First-principles data

When I4/mmm In(101) on Pm-3m AuZn(111) is calculated with r²SCAN+rVV10, the W_sep is 1.77 J/m2, the closest atomic contact across the interface is 2.76 angstrom and the work function difference (In minus AuZn) is -0.633 eV.